Calculations on ordered Mg0.6Zn0.4O (space group R-3m, rhombohedral) with DFT-HSE06 yield a calculated VBM–CBM gap of 4.73 eV.

With r2SCAN+D3(BJ), we obtain for ordered WS0.75Se1.25 (space group P3m1, trigonal) ((0001) in-plane biaxial strain of -2.4%) a calculated VBM–CBM gap of 0.69 eV.

With DFT-PBEsol, we obtain for C3Mg2 (space group C2/m, monoclinic) (+3% biaxial strain parallel to (100), zero out-of-plane strain) a calculated VBM–CBM gap of 1.35 eV.

Calculations on AlTe (space group R-3m, rhombohedral) ((0001) in-plane biaxial strain of +1.5%) with HSE06+D3(BJ) yield a calculated VBM–CBM gap of 1.55 eV.

Calculations on ordered Ta0.5Nb0.5Mo (space group Pm, monoclinic) with vdW-DF-cx yield a calculated VBM–CBM gap of 0.00 eV.

With DFT-r2SCAN, we obtain for ZrAuAl (space group P63/mmc) a calculated VBM–CBM gap of 0.00 eV.

Calculations on As2CuHg2O8 (space group P-1, triclinic) with PBEsol+DMFT yield a calculated VBM–CBM gap of 2.92 eV.

Calculations on AlGa2P2Sb (space group I-4m2, tetragonal) (external pressure of 4.5 GPa) with AM05 yield a calculated VBM–CBM gap of 0.57 eV.